Computed values

- Si DB backed by three N atoms near the interface of Si₃N₄ with the polar faces of Al₀.₂₅Ga₀.₇₅N, 1.0 Å into the amorphous Si3N4 from interface 2, the N face, (000-1), of Al0.25Ga0.75N against Si3N4, total charge 0, reaction: Si• + HF → Si-F + H: RPBE (remark: one path at one site in one model; the released atom ends up bonded, not free; the start was held apart, and is no minimum; not checked against measurements) energy of the initial state with respect to the neutral dangling bond plus free HF 0.03 eV
- bixbyite diindium trioxide, tantalum substitutional on indium (Ta_In), C2-symmetric In site, charge +2, no free-carrier scattering, 1e20 defects/cm³: r2SCAN + T-matrix and Boltzmann transport (remark: this method missed its lab check on dopants that give free carriers; the defect's scattering is probably a little low) lattice thermal conductivity κL at room temperature including only the force-constant perturbation of the defect 12.5 W m⁻¹ K⁻¹
- gas-phase dissociative electron attachment e⁻ + AcOEt → OAc + C2H5⁻, parent molecule: ethyl acetate: B2GP-PLYP-D3(BJ)//ωB97X-D3(BJ) (remark: not checked against measurements) thermochemical reaction threshold ΔE(0 K) 4.01 eV
- formation of AlF₂ and SiH₃F from AlF₃ and SiH₃ via gas-phase abstraction: PBE0-D3(BJ)//ωB97X-D3(BJ) enthalpy change of the reaction at 298 K 15.7 kJ/mol
- gaseous BCl3(OMe2): PBE0-D3(BJ) d_min(B-Cl), central atom to ligand 1.814 angstrom, maximum B-Cl distance between the central atom and its ligands 1.827 angstrom, central-atom-to-ligand B-O distance 1.615 angstrom, intrinsic atomic orbital partial charge on the central boron 0.17 e, q_Bader(B), central atom 2.08 e
- the gas-phase reaction CdMe2 + H2O → CdMe(OH) + CH4: transition-state theory on r2SCAN-D4//PBE0-D3(BJ) (remark: not checked against measurements; the barrier from the reactants' complex may be much higher) lg(k′/s⁻¹) at 200 °C and 100 Pa coreactant partial pressure, pseudo-first-order -3.5, lg(k′/s⁻¹) at 300 °C and 100 Pa coreactant partial pressure, pseudo-first-order -2.1, lg(k′/s⁻¹) at 400 °C and 100 Pa coreactant partial pressure, pseudo-first-order -1.2
- B3-type GaN with Nd at 16.7% cation-site occupancy, stress-free, one quasi-random Ga40Nd8N48 cell: GGA-PBEsol (remark: not checked against measurements) energy difference from the wurtzite phase, E − E_wurtzite 40.1 meV per formula unit
- W (Im-3m), r2SCAN structure: r²SCAN G/A (ballistic) across (001) 0.884 ×10¹⁵ S/m², G/A (ballistic) across (110) 0.802 ×10¹⁵ S/m², G/A (ballistic) across (111) 0.844 ×10¹⁵ S/m²
- the gas-phase reaction FeCpH(CO)2 → FeH(CO)2 + Cp: ωB97M-V//PBE0-D3(BJ) (remark: not checked against measurements; unsure, as CCSD(T) disagrees; a ground state's spin is unsure) BDE_298 392.8 kJ/mol, ΔG_rxn at 298 K and 1 bar 318 kJ/mol, ΔG_rxn at 500 K and 1 bar 266 kJ/mol, ΔG_rxn at 700 K and 1 bar 214 kJ/mol
- reaction Ru(dmpd)* + O* → Ru* + CH3C(CH2)CHC(CH3)CH2O* on Ru(10-11), dmpd: 2,4-dimethylpentadienyl: harmonic transition-state theory on optB88-vdW//rev-vdW-DF2 (remark: the same calculation in rev-vdW-DF2 missed its lab check on barriers; the saddle is only one stage's, and another may be higher; a much lower path may exist; DFT didn't follow the whole path) log10(kf/s⁻¹) at 200 °C, per site at unit coverages -17.5, log10(kf/s⁻¹) at 300 °C, per site at unit coverages -11.9, log10(kf/s⁻¹) at 400 °C, per site at unit coverages -8.0, common logarithm of the rate constant of the back reaction in s⁻¹ per site, at 300 °C and unit coverages -1.6
- gas-phase cleavage of the parent ion CF₂ClBr⁺ into the fragment ion CF₂Cl⁺ and atomic Br: ωB97M-V//ωB97X-D3(BJ) (remark: not checked against measurements) D(0 K) 0.15 eV
- ZrSi (Cmcm), Si vacancy: PBEsol + defect scattering theory (remark: not checked against measurements; may not be converged with the cell's size) Δρ0,avg/c in the dilute limit 34.7 μΩ cm per at.%
- Ga₂O₃ in the amorphous phase, O atom (bonded to 3 Ga; to 4 Ga without the defect; 1.69 Å from the defect) at an O vacancy (charge +2; the missing O was bonded to 3 Ga; nearest metals Ga at 1.7 Å, Ga at 2.0 Å, Ga at 2.0 Å, Ga at 3.0 Å and Ga at 3.5 Å): r²SCAN (remark: not checked against measurements; a learned potential made the glass; includes a lasting rearrangement of the glass; without the cell's charged background, about 0.2 eV higher per unit of positive charge; with the core hole its sign may differ) O 1s XPS binding energy shift (initial-state approximation) referenced to the mean of all O sites in the defect-free film 0.14 eV, O 1s binding energy shift in the initial-state approximation, relative to the same atom without the defect 0.29 eV
- bare Cu(111) slab, C atom (bonded to H, N and 2 C; one of 2 alike) of intact adsorbed SiH3(NiPr2), coverage 1.14 per nm²: PBEsol ΔSCF on r2SCAN+rVV10 geometries (remark: not checked against measurements; at best metastable, as a reacted form is lower; the hole is probably overscreened in this small cell) core-level C 1s binding-energy shift (relative to C bonded to H, N and 2 C in gaseous SiH3(NiPr2), after adding the adsorbate-free surface's work function) -0.89 eV
- H_i near the SiO₂/GaN interface, both polar faces of GaN, 2.4 Å into the amorphous SiO2 from interface 2, the N face, (000-1), of GaN against SiO2, bonded to 1 O at charge +1, bonded to 1 Ga at charge -1: HSE (remark: one site in one model; its depth differs with its charge; this method missed its lab check; includes rebonding) mass-weighted structural difference between the equilibrium geometries in charge states +1 and -1 10.9 amu^½ Å
- gas-phase reaction BiMe2(nPr) → BiMe2 + nPr: PBE0-D3(BJ) (remark: not checked against measurements) BDE_298 196.3 kJ/mol, ΔS of reaction at T = 298 K and p = 1 bar 181 J/(mol K)
- Mo(N(CH3)2)4 adsorbed on Mo(110) precovered with 1.7 N(CH3)2 per nm², 1.75 nm² cell: rev-vdW-DF2 shortest Mo_ads–Mo_surf distance 2.52 angstrom, shortest N–Mo bond length between adsorbate and surface 2.17 angstrom, longest Mo–N bond in the adsorbed species 2.37 angstrom, longest C–N bond in the adsorbed species 1.48 angstrom
- a 6-atom Sb cluster on Si(111), with one CH3 on each top Si atom, unreacted with the surface: HSE06+D3(BJ)//r2SCAN+rVV10 (remark: the same calculation in r2SCAN+rVV10 missed its lab check) energy of the heaped or upright form less the flat-lying form -2.09 eV
- the gas-phase ion-pair formation e⁻ + Mo(C4H6)(CO)2 → Mo(CO)2⁻ + 1,3-C4H6⁺ + e⁻, ligand: butadiene: B2GP-PLYP-D3(BJ)//ωB97X-D3(BJ) (remark: not checked against measurements) thermochemical reaction threshold ΔE(0 K) 10.71 eV
- hydroxylated (-111) face of monoclinic-phase ZrO₂ bearing 4.5 bridging OH groups per square nanometer, C atom (in C6H5S; bonded to 2 C and S) of reacted PhSH (split into C6H5S (on Zr) and H (on O)), coverage 0.75 per nm²: HSE06 ΔSCF on r2SCAN+rVV10 geometries (remark: not checked against measurements; other products may be lower) core-level C 1s binding-energy shift (relative to C bonded to 2 C and S in gaseous PhSH) -1.62 eV
- In-Zn-O in the amorphous phase (In:Zn at. ratio 5:1), In atom (bonded to 6 O; to 5 O without the defect; 2.61 Å from the defect) at interstitial H (charge -1; as a hydroxyl; nearest metals In at 2.5 Å, In at 2.6 Å, In at 2.6 Å, In at 2.7 Å and In at 3.0 Å): HSE06 on r2SCAN geometries (remark: such values missed their lab check, which had only other elements; a learned potential made the glass; it may ionize in a larger cell; metals trap two of the electrons, and in HSE06 such forms are almost never as stable as charge +1; includes a lasting rearrangement of the glass) C_Q(¹¹⁵In) 244 MHz
- gas-phase CF₃⁺ formation via e⁻ + PH(CF₃) → PH + CF₃⁺ + 2e⁻: ωB97M-V//ωB97X-D3(BJ) (remark: not checked against measurements) thermochemical reaction threshold ΔE(0 K) 11.85 eV
- Ag(111) with a terrace Br density of 0.9 per nm², etch step *AgBr + *Br → AgBr2(g) (the Ag is an adatom, and takes Br from the terrace), 1.15 nm² cell: RPBE//r2SCAN+rVV10 (remark: not checked against measurements) activation energy 0.07 eV, barrier for the reverse step, starting from the adsorbed products 0.06 eV
- La/Mo-codoped HfO₂ in the antipolar Pbca phase, 6.25 cation% La and 3.12 cation% Mo, stress-free, one quasi-random Hf29La2MoO64 cell: r2SCAN+rVV10 cell volume per cation 33.55 Å^3
- TiO₂ in the rutile structure with Sn occupying 1 of the Ti sites in 8 formula units, (101) film clamped to the lattice of IrO2, space group P-1, the ideal rutile cell's axes, single domain at 0 K and fixed strain: r2SCAN+rVV10 with PBEsol's Born charges and ε∞ (remark: this method missed its lab check; a very soft mode makes the permittivity uncertain normal to the film; for one orientation of the dopants; undoped rutile TiO2 comes out much too soft) isotropic average of the static dielectric tensor 790, out-of-plane static κ 940, static relative permittivity along the a axis 1360, εb(0) 720, c-axis static κ 295
- gas-phase dissociative electron attachment e⁻ + PGMEA → CH3OCH2CHCH3⁻ (as loosely held pieces) + OAc, parent molecule: 1-methoxy-2-propyl acetate: r2SCAN-D4//ωB97X-D3(BJ) (remark: not checked against measurements) thermochemical reaction threshold ΔE(0 K) 2.31 eV
- a-Ta₂O₅ with a surface OH coverage of 4.7 per nm², reaction [C2H3O2]* + Ru(tmm)(CO)3 → [C2H3O2]Ru(tmm)(CO)2* + CO (Ru(tmm)(CO)3 = tricarbonyl(trimethylenemethane)ruthenium) at a full inhibitor layer of acetic acid (bound by AcOH + OH* → C2H3O2* + H2O; 3.9 per nm²), less one molecule per cell,, 1.27 nm² cell, gas at 10 Pa: transition-state theory on HSE06-D3(BJ)//r2SCAN+rVV10 (remark: not checked against measurements; from a constrained structure, not a true saddle; one patch of a glass that a learned potential made; the slab has a lower form; with estimated vibrations) Arrhenius activation energy at 250 °C, relative to the adsorbed state 1.79 eV, log10 of the rate constant from the adsorbed state in s⁻¹ at 250 °C -4.6, log10 of the backward rate constant (s⁻¹) at 250 °C 8.3, log10 of the fraction of impinging molecules that react at 250 °C -11.2
- transition state in the aqueous cleavage of the Si-O bond of Si(CH3)3-OSiH3 (a cluster model of a low-k organosilicate) by water (helped by HF), 3 further explicit waters, etchant at 1 mol/L, direct path with no adduct; at this point: Si-O forms, Si-O breaks and 5 H transfers: B3LYP-D4/C-PCM Si–O distance to the leaving group 2.462 angstrom, imag. freq. (abs. value) 80 cm^-1, incipient Si–O bond length 1.861 angstrom, angle of the bond being formed to the leaving-group bond 176 deg
- BN (F-43m), Na on B's site: r²SCAN (remark: this charge state isn't settled) Bader charge of the Na atom in charge state +1 0.80 e, Bader charge of the Na atom in charge state 0 0.80 e
- rutile TiO₂ codoped with 1 Dy_Ti and 1 Ta_Ti per 8 f.u., lowest arrangement found, stress-free, space group Cm, the ideal rutile cell's axes a ≤ b: GGA-PBEsol (remark: the same calculation in r2SCAN+rVV10 missed its lab check; the cell is polar, so this may be a frozen ferroelectric's response; undoped rutile TiO2 comes out much too soft) a-axis soft-mode frequency 17 cm^-1, polar soft-mode frequency ωSM along b 17 cm^-1, frequency of the c-polarised soft phonon 83 cm^-1, soft-mode fraction of the ionic dielectric constant along a 0.50, fractional soft-mode contribution to ε_ion along b 0.50, soft-mode dielectric strength normalised to the sum over all polar phonons (E ∥ c) 0.41
- conversion of HF and SiF₃(SnH₃) to SiF₄ and SnH₄ in an aqueous medium, undissociated molecules at 1 mol/L in pure water, no explicit solvent: PBE0-D3(BJ)/SMD//B3LYP-D4 (remark: checked against only a few measurements; the continuum hydrates HF too weakly) reaction free energy at 25 °C -94.0 kJ/mol
- Se-doped InGaZnO₄ (R3m, 6.25% of O sites substituted, 3.1×10²¹ cm⁻³), crystal with Ga and Zn in separate layers, periodic array of neutral dopants, site beside 1 Ga and 3 Zn, at the undoped r2SCAN lattice, site symmetry 3m, no spin-orbit coupling: HSE06 on r2SCAN geometries (remark: not checked against measurements; another form is close in energy, and other methods may prefer it; the valence band edge is ill-defined) computed mean energy of the lowest impurity band in the gap (above the valence band edge) 0.19 eV, computed bottom of the lowest impurity band in the gap (above the valence band edge) 0.00 eV, computed top of the lowest impurity band in the gap (above the valence band edge) 0.29 eV, filling of the lowest impurity band in the gap 100 %, share on Se of the lowest impurity band in the gap 34 %, share on Se's neighbors of the lowest impurity band in the gap 20 %